Simulation summary

| compound | symmetry | case | functional | remark | result |
|---|---|---|---|---|---|
| tetragonal lanthanum vanadate | I4_1/amd, No. 141 | Sr(V) defect, 1 out of 6 | hybrid DFT (HSE06) | - | computed energy gap between occupied and unoccupied states 1.940 eV; total spin magnetic moment of the cell 3 μ_B; largest local magnetic moment (spin contribution) 0.934 μ_B |
| hexagonal N7Nb5Ta2 | P-6m2, No. 187 | P(N) defect (site 3 of 4), 14.3% P-doped | MS2 | - | computed energy gap between occupied and unoccupied states 0.000 eV |
| monoclinic Pt4S4SeTe3 | Cm, No. 8 | - | DFT (LDA) | - | computed energy gap between occupied and unoccupied states 0.000 eV |
| trirutile O6Ta2V | - | Pb(Ta) defect, 1 out of 8 | hybrid DFT (HSE06) | not the ground state | computed energy gap between occupied and unoccupied states 0.000 eV; total spin magnetic moment of the cell 9 μ_B; largest local magnetic moment (spin contribution) 2.197 μ_B |
| hexagonal CuSb3Sr2Zn2 | P6_3/mmc, No. 194 | - | DFT (r2SCAN) | - | computed energy gap between occupied and unoccupied states 0.000 eV |
| KNaAl2Si2 | P4mm | Sn substituting for Al, 1 in 16 | r2SCAN+D3(BJ) | - | computed energy gap between occupied and unoccupied states 0.000 eV |
| B3 magnesium selenide | - | Si(Mg) defect, 12.5% Si-doped | DFT (LDA) | - | computed energy gap between occupied and unoccupied states 0.510 eV |
| orthorhombic As2Ga7PSb4 | Imm2, No. 44 | - | optB88-vdW | - | computed energy gap between occupied and unoccupied states 0.000 eV |
| ZnIn3AsTe4 | P1 | Cu substituting for Zn, 1 in 4 | hybrid DFT (HSE06) | - | computed energy gap between occupied and unoccupied states 0.000 eV |
| triclinic H2O10U3 | P-1, No. 2 | P(O) defect (site 5 of 5), 1 out of 20 | hybrid DFT (HSE06) | - | computed energy gap between occupied and unoccupied states 1.530 eV; total spin magnetic moment of the cell 1 μ_B; largest local magnetic moment (spin contribution) 0.386 μ_B |
| K2NiBr5 | I4mm | - | r2SCAN0 | - | computed energy gap between occupied and unoccupied states 1.355 eV; largest local magnetic moment (spin contribution) 1.317 μ_B |
| tetragonal AsIn4N2P | P-42m, No. 111 | neutral Va(P) defect, 32 atoms/cell | DFT (PBEsol) | - | computed energy gap between occupied and unoccupied states 0.000 eV |
| cubic Ba2InO6Os | Fm-3m, No. 225 | La(Ba) defect, 1 out of 8 | hybrid DFT (HSE06) | not the ground state | computed energy gap between occupied and unoccupied states 1.168 eV; total spin magnetic moment of the cell 11 μ_B; largest local magnetic moment (spin contribution) 1.654 μ_B |
| cubic AlCoMn2 | F-43m, No. 216 | - | BEEF-vdW | doubtful: the moment doesn't fit the electron count, so bands are partly filled on this k-mesh | computed energy gap between occupied and unoccupied states 0.000 eV |
| hexagonal molybdenum disilicide | - | Pd(Si) defect, 1 out of 18 | DFT (r2SCAN) | - | computed energy gap between occupied and unoccupied states 0.000 eV |
| orthorhombic ZnSiN2 | Pna21 | Au substituting for Si, 1 in 8 | M05 | - | computed energy gap between occupied and unoccupied states 2.381 eV; total spin magnetic moment of the cell 3 μ_B; largest local magnetic moment (spin contribution) 0.916 μ_B |